DFT results

crystal; space group; system; functional; remark; result
orthorhombic Si2Zr; Cmcm; substitutional Al impurity at the Si site, the 4c Si site whose nearest neighbor is Si at 2.60 Å; r2SCAN meta-GGA; not checked against measurements; "formation energy relative to that of Al's most stable site (extreme Zr-rich limit, where a native defect costs no energy) 0.00 eV; formation energy relative to that of Al's most stable site (extreme Si-rich limit, where a native defect costs no energy) 0.22 eV; formation energy relative to that of Al's most stable site (chemical potentials midway between their two extremes) 0.00 eV"
triclinic ordered Hf0.5Zr0.5O2; P-1; substitutional La impurity at the Zr site, an ordered alloy; r²SCAN with HSE06 band edges + a polaron self-interaction correction; "less sure for a partly filled d or f shell; a charge may not be stable; the host's gap may be too narrow; this method missed its lab check"; "transition level above valence band (0/-1) 1.00 eV; transition level below conduction band (0/-1) 4.38 eV"
ScF3(100) surface at its five-coordinated site; -; reaction Sc* + PMe3(g) → Sc(PMe3)* at a top Sc atom (originally bonded to 5 F), 1.62 nm² cell; ωB97M-V//r²SCAN+rVV10; not checked against measurements; reaction energy of the ligand's uptake -1.67 eV
clean Mo(110); -; "reaction Mo(NMe2)4 → Mo(NMe2)3* + NMe2* (Mo(NMe2)4 = tetrakis(dimethylamido)molybdenum) at a full inhibitor layer of (dimethylamino)trimethylsilane (bound by SiMe3(NMe2) → SiC5H14N* + ½ H2; 2.0 per nm²), 1.54 nm² cell, gas at 10 Pa"; transition-state theory on r²SCAN+rVV10; "not checked against measurements; a structure isn't fully relaxed; from a constrained structure, not a true saddle; the inhibitors move aside, over an unknown barrier; the top may be a constrained point on the way into the layer; with estimated vibrations"; "log10 of the prefactor of the reaction from the adsorbed state in s⁻¹ (250 °C) 9.8; log10 of the rate constant of the reaction from the adsorbed state in s⁻¹ (250 °C) -18.5"
clean Cu(111); -; "reaction [CH3S]* + Hf(NMe2)4 → NMe2* + [CH3S]Hf(NMe2)3 (Hf(NMe2)4 = tetrakis(dimethylamido)hafnium) at a full inhibitor layer of methanethiol (bound by MeSH → CH3S* + ½ H2; 6.1 per nm²), less one molecule per cell,, 1.48 nm² cell"; r²SCAN+rVV10; -; "Bader charge of the reacting Cu atom at the transition state 0.24 e; Bader charge of the reacting S atom at the transition state -0.52 e; Bader charge of the reacting Hf atom at the transition state 2.38 e; Bader charge of the reacting N atom at the transition state -1.11 e"
H transfer to the surface, SiHOC(CH3)(CHC(CH3)(O))* → SiOC(CH3)(CHC(CH3)(O))* + H*, on Co(0001); -; -; r²SCAN+rVV10//rev-vdW-DF2; the same calculation in rev-vdW-DF2 missed its lab check; activation barrier from the adsorbed reactant 0.78 eV
unsaturated bond on a Ge atom bonded to three other Ge atoms, close to the interface of Al2O3 on Ge(001); -; 0.7 Å into the Ge from interface 1, the upper (001) face of Ge against Al2O3, total charge 0, reaction: among the atoms of Ge• + HF, a step that breaks Ge-Ge and O-H and forms Ge-H and Ge-O; r²SCAN+rVV10; "one path at one site in one model; the end is hardly a minimum; not checked against measurements"; reaction energy (final less initial state) 1.67 eV
[CuBr(H2O)3]⁰(aq); -; distorted tetrahedral, singlet; ωB97M-V/SMD//B3LYP-D4 with no outer waters; -; "intrinsic atomic orbital charge on Cu 0.65 e; intrinsic atomic orbital charge on the Br ligand -0.80 e; mean intrinsic atomic orbital charge per water ligand 0.05 e; intrinsic atomic orbital charge on the most positive H 0.425 e"
InGaZnO4 quenched into the amorphous state at 270 K ps⁻¹; -; "O atom (bonded to 4 Zn; 3.91 Å from the defect) at interstitial H (charge +1; as a hydroxyl; nearest metals Zn at 2.4 Å, In at 2.6 Å, Ga at 2.6 Å, In at 2.8 Å and In at 2.9 Å)"; LAK on r²SCAN geometries; "such values missed their lab check; a learned potential made the glass"; quadrupole coupling C_Q of ¹⁷O 2.20 MHz
monoclinic HfO2; P2_1/c; substitutional Mn impurity at the Hf site, charge -2, spin 5/2, about C1 symmetry, nucleus: Mn with 7 O at 2.09 to 2.44 Å, part of the defect and with the most spin; r²SCAN on HSE06 geometries; -; net spin on the atom (in its Voronoi cell) 4.612 electrons
amorphous InGaZnO_x (In/Ga/Zn molar ratio 2/1/1); -; "In atom (bonded to 6 O; 2.59 Å from the defect) at interstitial H (charge -1; as a hydroxyl; nearest metals Zn at 2.4 Å, Zn at 2.5 Å, In at 2.6 Å, In at 2.8 Å and In at 3.0 Å)"; HSE06 on r²SCAN geometries; "such values missed their lab check, which had only other elements; a learned potential made the glass; metals trap two of the electrons, and in HSE06 such forms are almost never as stable as charge +1; the sign means little, as η is near 1"; quadrupole coupling C_Q of ¹¹⁵In 184 MHz
ionizing electron–FeF(CO)2 collision producing FeF(CO) + CO⁺ + 2e in the gas phase; -; -; CCSD(T)//ωB97X-D3(BJ); "not checked against measurements; a ground state's spin is unsure; spin-contaminated"; thermochemical threshold energy at 0 K 14.71 eV
aqueous half-reaction [MoO2F4]²⁻ + H⁺ + e⁻ ⇌ [MoOF4(OH)]²⁻; -; -; r²SCAN-D4/SMD//B3LYP-D4 with 12 explicit outer waters; the method's mean absolute error on like measurements is 0.30 V; standard reduction potential vs SHE -0.13 V
an NbOI2-type monolayer of NbOI2; -; in a form with no polar shift, on its own relaxed lattice; r²SCAN+rVV10; not checked against measurements; energy relative to the polar form 8.88 meV per 8-atom cell
interstitial hydrogen in amorphous indium gallium zinc oxide (In:Ga:Zn = 5:1:6); -; mean over sites, Fermi level at the conduction band minimum, against ½H2; DD-PBE0; "a learned potential made the glass; not checked against measurements"; "formation energy (charge +1) -0.61 eV; formation energy (charge -1, counting only the hydride at -1) 0.87 eV"
first transition state in the aqueous oxidation of the Si-Si bond of Si(SiH3)F2-SiH3 (a cluster model of silicon) by peracetic acid; -; "3 further explicit waters, etchant at 1 mol/L, multistep oxidation; at this point: Si-O forms and H transfer"; ωB97M-V/SMD//B3LYP-D4; -; "Si-Si Wiberg bond order (bond to the leaving group) 0.93; intrinsic atomic orbital charge on the central Si 1.15 e; intrinsic atomic orbital charge on the leaving Si 0.34 e; Si-O Wiberg bond order (forming bond) 0.26"
Zn(CH3)2 + AlCl3 → Zn(CH3)Cl + Al(CH3)Cl2 (gas-phase ligand exchange); -; -; PBE0-D3(BJ)//ωB97X-D3(BJ); not checked against measurements; reaction enthalpy at 298 K -21.3 kJ/mol
Ni(cyclo[CCHCHCHCH])Cp adsorbed on Ni/Si-terminated NiSi(111); -; -; RPBE//rev-vdW-DF2; the same calculation in rev-vdW-DF2 missed its lab check; formation energy (against Ni(s), CH4(g) and H2(g)) 12.62 eV
reaction Ru(PhEt)(chd)(g) + 4 N2H4(g) → Ru(s) + C6H6(g) + 8 HCN(g) + 10 H2(g); -; PhEt: ethylbenzene, chd: 1,3-cyclohexadiene; ωB97M(2) with measured sublimation enthalpies; the same calculation in ωB97M-V missed its lab check; reaction enthalpy at 298 K 6.62 eV
bixbyite In2O3; Ia-3; In monovacancy, charge 0, spin 1/2, on the In site with 6 O at a mean 2.19 Å, about C2 symmetry, nucleus: In with 6 O at 2.10 to 2.31 Å, 4.47 Å from the atom with the most spin, mean of 2 alike; HSE06 hybrid DFT; the isotropic part lacks core polarization; "principal ¹¹⁵In hyperfine value (smallest in size) -1.98 MHz; principal ¹¹⁵In hyperfine value (middle in size) -2.32 MHz; principal ¹¹⁵In hyperfine value (largest in size) -2.49 MHz"
fluorine-terminated m-ZrO2(-111) with a F surface density of 18.0 nm⁻²; -; reaction Zr(TMEDA)* + 4 F* → Zr vacancy + ZrF4(TMEDA)(g) (TMEDA = tetramethylethylenediamine) at a top Zr atom (originally bonded to already come out onto the surface, 6.4 Å from its site, and has 6 F), in a rebuilt form of the surface, 1.33 nm² cell; rev-vdW-DF2//r²SCAN+rVV10; "not checked against measurements; the surface has many rebuilt forms, and lower ones may exist; the surface is metastable, as it has a lower form"; desorption energy of the etch product 2.42 eV
protolysis of HCO3⁻ in water (HCO3⁻ ⇌ CO3²⁻ + H⁺); -; ligand, in any protonation state: carbonate; PBE0-D3(BJ)/SMD//B3LYP-D4 with no outer waters and a literature proton hydration energy; "the same calculation in ωB97M-V/SMD missed its lab check; the method's mean absolute error on like measurements is 3.8 log units"; pKa at 25 °C 20.5
β-Si3N4(0001) with 6.0 NH2 and 6.0 NH per nm²; -; "reaction N-Hf(NH2)2(NMe2)* + NH3 → N-Hf(NH2)3* + HNMe2 (co-reactant's ligand exchange; following N-H* + Hf(NMe2)4 → N-Hf(NMe2)3* + HNMe2 and then N-Hf(NMe2)3* + NH3 → N-Hf(NH2)(NMe2)2* + HNMe2 and then N-Hf(NH2)(NMe2)2* + NH3 → N-Hf(NH2)2(NMe2)* + HNMe2; the grafted Hf is bonded to one N, one NH and one NH2 of the surface), 1.50 nm² cell"; transition-state theory on HSE06-D3(BJ)//r²SCAN+rVV10; "r2SCAN+rVV10 missed its lab check on barriers; the products lie above the transition state"; "log10 of the rate constant of crossing the barrier in s⁻¹ (from the adsorbed state, 300 °C) 6.5; log10 of the rate constant of crossing the barrier in s⁻¹ (from the adsorbed state, 400 °C) 7.4"
amorphous In-Ga-Zn oxide (In:Ga:Zn = 4:2:3); -; "In atom (bonded to 5 O and 1 H; to 6 O without the defect; 1.94 Å from the defect) at an O vacancy holding one H (charge -1; as H on metal; the missing O was bonded to 2 In and 1 Ga; nearest metals Ga at 1.7 Å, In at 2.1 Å, Zn at 2.7 Å, In at 3.4 Å and Zn at 3.5 Å)"; r2SCAN meta-GGA; "such values missed their lab check, which had only other elements; a learned potential made the glass; it may ionize in a larger cell; metals trap two of the electrons, and in HSE06 such forms are almost never as stable as charge +1; includes a lasting rearrangement of the glass"; "quadrupole coupling C_Q of ¹¹⁵In 176 MHz; field-gradient asymmetry η 0.21"